First-principles data

When HfNbTiGeO8 (space group P222) is calculated with PBEsol (remark: doubtful: the cell and its end members may not have kept one structure), the formation energy referenced to the P422 phases of HfNbTi$_2$O$_8$ and HfNbGe$_2$O$_8$ is -33.39 meV/atom.